{"compound": "CaPb3Se4", "space_group": "Cmmm", "method": "r2SCAN+rVV10", "lattice thermal conductivity along the a axis at room temperature from the Boltzmann transport equation with r2SCAN [W/m-K]": 1.60, "lattice contribution to the thermal conductivity along b at room temperature (Boltzmann transport, r2SCAN meta-GGA) [W/m-K]": 1.46, "c-axis κ_lat at room temperature from first-principles Boltzmann transport (r²SCAN) [W/m-K]": 1.63, "thermal-conductivity-weighted median phonon mean free path at room temperature from r2SCAN BTE calculations [nm]": 15.3, "average lattice thermal conductivity κL at room temperature without isotope scattering (Boltzmann transport equation, r2SCAN) [W/m-K]": 1.57, "four-phonon scattering fraction for heat-carrying modes at room temperature from the Boltzmann transport equation with r2SCAN [%]": 12.5}
{"compound": "monoclinic Ag2CdSiTeS3", "space_group": "Cm", "method": "r²SCAN", "lattice thermal conductivity along the a axis at room temperature from the Boltzmann transport equation with r2SCAN [W/m-K]": 0.67, "lattice contribution to the thermal conductivity along b at room temperature (Boltzmann transport, r2SCAN meta-GGA) [W/m-K]": 0.58, "c-axis κ_lat at room temperature from first-principles Boltzmann transport (r²SCAN) [W/m-K]": 0.60, "thermal-conductivity-weighted median phonon mean free path at room temperature from r2SCAN BTE calculations [nm]": 22.5, "average lattice thermal conductivity κL at room temperature without isotope scattering (Boltzmann transport equation, r2SCAN) [W/m-K]": 0.60, "four-phonon scattering fraction for heat-carrying modes at room temperature from the Boltzmann transport equation with r2SCAN [%]": 30.5}
{"compound": "Ga4GeS4", "space_group": "Pa-3", "method": "r2SCAN+rVV10", "lattice thermal conductivity along the a axis at room temperature from the Boltzmann transport equation with r2SCAN [W/m-K]": 8.79, "lattice contribution to the thermal conductivity along b at room temperature (Boltzmann transport, r2SCAN meta-GGA) [W/m-K]": 8.79, "c-axis κ_lat at room temperature from first-principles Boltzmann transport (r²SCAN) [W/m-K]": 8.79, "thermal-conductivity-weighted median phonon mean free path at room temperature from r2SCAN BTE calculations [nm]": 302.4, "average lattice thermal conductivity κL at room temperature without isotope scattering (Boltzmann transport equation, r2SCAN) [W/m-K]": 8.95, "four-phonon scattering fraction for heat-carrying modes at room temperature from the Boltzmann transport equation with r2SCAN [%]": 4.0}
{"compound": "orthorhombic BaFe2OS2", "space_group": "Pmmn", "method": "r²SCAN", "remark": "without scattering by spins", "lattice thermal conductivity along the a axis at room temperature from the Boltzmann transport equation with r2SCAN [W/m-K]": 5.52, "lattice contribution to the thermal conductivity along b at room temperature (Boltzmann transport, r2SCAN meta-GGA) [W/m-K]": 3.98, "c-axis κ_lat at room temperature from first-principles Boltzmann transport (r²SCAN) [W/m-K]": 3.48, "average lattice thermal conductivity κL at room temperature without isotope scattering (Boltzmann transport equation, r2SCAN) [W/m-K]": 4.35, "lattice contribution to the thermal conductivity at room temperature, maximized over direction (Boltzmann equation, r2SCAN functional) [W/m-K]": 5.52}